DFT results

Q: What does HSE06 give for Ga4AlPSb4 (R3m, no. 160)?
A: The calculated band gap is 0.00 eV.

Q: What does DD-r²SCANH give for Ga2In5P7 (Imm2, no. 44)?
A: The calculated band gap is 1.71 eV.

Task: estimate the r²SCAN result for diniobium pentoxide (C2/m, no. 12).
Answer: calculated band gap 3.03 eV
As measured, Nb2O5 (phase not stated) has a band gap of 3.4 eV (approximate).

Task: estimate the vdW-DF-cx result for Ba2IrZnO6 (Fm-3m, no. 225) (+2% (001) biaxial strain) (remark: not the ground state).
Answer: calculated band gap 0.00 eV

Task: estimate the rMS-RPBEl result for SnSi3 (P-6m2, no. 187).
Answer: calculated band gap 0.00 eV

Task: estimate the PBEsol result for Fr3CsBr4F4 (Amm2).
Answer: calculated band gap 2.57 eV

Task: estimate the HSE06 result for Na2LiTlI4 (Cmmm, no. 65) (-0.5% (010) biaxial strain).
Answer: calculated band gap 3.52 eV

Q: What does LC-ωPBE+SOC give for Hg4ZnSe2Te3 (R3m, no. 160)?
A: The calculated band gap is 3.75 eV.